Within transition-state theory on PBEsol with r2SCAN+rVV10's prefactor, a single Zn atom adsorbed at an A-type, square-microfaceted step of Au(111) (remark: the same calculation in r2SCAN+rVV10 missed its lab check on barriers; the prefactor is assumed, and may be tenfold off; only a scale, as the barrier is under 3 kT) is found to have a rate per path of descending the step by exchange (250 °C) of 1.2e+11 s⁻¹ and a rate per path of descending the step by exchange (400 °C) of 2.2e+11 s⁻¹.